Calculated properties

Task: estimate the r2SCAN result for Ta5Se4 in I4/m.
Answer: formation energy -0.5 eV/atom

Task: estimate the HSE06+D3(BJ) result for the neutral Cl vacancy (V_Cl) in SbTeCl in P3m1 (27 atoms/cell).
Answer: calculated widest gap near the Fermi level 0.458 eV and calculated gap between filled and empty levels 0.000 eV

Q: What does HSE06 give for Ti2NbGe2(100) in P4/mbm (10.2 Å thick layer)?
A: The calculated band gap is 0.0 eV.

Task: estimate the r2SCAN result for Co3Pd(0001) in P6_3/mmc (8.2 Å thick layer) (remark: doubtful).
Answer: spin polarisation near the Fermi level -61.99 %

Q: What does PET-OMat-S (machine-learned potential) give for S substituting for Se (next to 2 Nb and 1 Rh) in RhNbSe2Te2 in Pm (1 in 8) (remark: doubtful: it includes the strain energy of another functional's geometry)?
A: The substitution energy is -0.2 eV.

Q: What does PBEsol give for SrZn3(100) in C2/m (10.6 Å thick layer)?
A: The work function is 3.0 eV.

Task: estimate the PBEsol+D3(BJ) result for ZnTe in R-3m.
Answer: electron effective mass 0.13 m_e
Measurements on ZnTe (cubic, F-43m) find an electron mass of 0.122 m_e.

Q: What does PBEsol give for FeCo5Ga4(110) in P4/mmm (8.0 Å thick layer)?
A: The work function is 4.9 eV.

Task: estimate the HSE06 result for a neutral Ti-on-Zr antisite (Ti_Zr) (8-fold site) in Zr3TiO8 in I-42m (24 atoms/cell).
Answer: calculated widest gap near the Fermi level 3.991 eV and calculated gap between filled and empty levels 3.991 eV

Task: estimate the AM05 result for Zn substituting for Co in NbCoB2 in Pnma (1 in 8) (remark: doubtful: it includes the strain energy of another functional's geometry).
Answer: substitution energy 1.6 eV

Q: What does r2SCAN+rVV10 give for boron incorporated on the zinc sublattice in cubic O$_2$Zn (1 out of 8)?
A: The substitution energy is 0.4 eV.

Q: What does PET-OMAD-S (machine-learned potential) give for Al2B4SbPAs4 in Cm?
A: The volume is 17 Å³/atom.

Task: estimate the HSE06 result for Zr4IrRhCo2 in Amm2.
Answer: volume 17 Å³/atom

Task: estimate the r2SCAN result for a neutral Cu-on-Te antisite (Cu_Te) (next to 1 Cu, 1 Hg and 2 In) in CuHgInTe3 in Cm (36 atoms/cell).
Answer: mean outward shift of the defect site's first shell of neighbours -0.235 Å and largest shift of a host atom 0.434 Å

Task: estimate the HSE06 result for a Cd atom occupying a Ga lattice site (Cd_Ga) in Sc4Ru2GaSn in R-3m (1 of 4 replaced).
Answer: substitution energy 0.9 eV

Q: What does LDA give for neutral interstitial Ag (Ag_i) in AgCu2BiF8 in I422 (24 atoms/cell) (remark: doubtful)?
A: The net spin moment of the cell is 0.000 μB and the largest spin moment on one atom is 0.001 μB.

Task: estimate the PBEsol result for a Sn atom occupying a Sb lattice site (Sn_Sb) in Pd2SbTe3 in P-3 (1 of 6 replaced).
Answer: substitution energy -0.2 eV

Task: estimate the r2SCAN result for a (0001) slab of MgAg3In3 (~11 Å thick, indexed on the ordered crystal's axes, outermost In replaced by Sn).
Answer: calculated band gap 0.0 eV

Q: What does HISS give for TaNbMo2C4 in Cm?
A: The calculated band gap is 0.0 eV.

Q: What does HSE06 give for the neutral Ru vacancy (V_Ru) in RuRh2 in P-3m1 (27 atoms/cell)?
A: The density of states within about 0.4 eV of the Fermi level is 0.834 states/eV per atom.

Q: What does r2SCAN+SOC give for the neutral Bi vacancy (V_Bi) in BaZn2Bi2 in I4/mmm (25 atoms/cell)?
A: The density of states within about 0.4 eV of the Fermi level is 0.266 states/eV per atom.

Q: What does r2SCAN give for Cd3S2Te(010) in Imm2 (12.8 Å thick layer)?
A: The ionization potential is 5.5 eV.

Task: estimate the r2SCAN0 result for Be6Cd2Zn4Te11Br in P3m1 (far pair) (remark: doubtful: it includes the strain energy of another functional's geometry).
Answer: interaction energy of the pair (negative for attraction) -2.184 eV

Task: estimate the r2SCAN result for Ba3Au4Cu2 in C2/m.
Answer: density of states within about 0.4 eV of the Fermi level 0.394 states/eV per atom

Q: What does HSE06 give for PbCd3Se2Te2 in Pm?
A: The calculated widest gap near the Fermi level is 1.652 eV and the calculated gap between filled and empty levels is 1.652 eV.

Task: estimate the HSE06 result for HfTa2Cr8Al in P3m1.
Answer: density of states within about 0.4 eV of the Fermi level 0.482 states/eV per atom

Q: What does r2SCAN give for Sc4PtNi2Au(11-20) in R-3m (9.1 Å thick layer)?
A: The work function is 3.5 eV.

Task: estimate the PBEsol result for W4Cr5 in I4/mmm.
Answer: volume 13 Å³/atom

Q: What does r2SCAN+rVV10 give for Pb4Cd3SnSe8 in Pm?
A: The calculated widest gap near the Fermi level is 0.484 eV and the calculated gap between filled and empty levels is 0.484 eV.

Task: estimate the HSE06 result for S substituting for Te (next to 2 Cd and 2 Hg) in Cd5Hg3Te8 in P-4 (6.25% S).
Answer: lattice constant a 6.526 Å, lattice constant c 13.02 Å, mean distance from the doped site to its 4 nearest neighbours 2.618 Å and change in volume per atom -1.916 %

Task: estimate the PBEsol result for AuCu(101) in I4_1/amd (10.3 Å thick layer).
Answer: surface energy 1.7 J/m2

Q: What does r2SCAN+D3(BJ)-ATM give for a neutral Se-on-Sn antisite (site 2 of 4) in Sn4GeS4Se6 in P3m1 (45-atom cell, from the pure elements)?
A: The formation energy is 1.8 eV.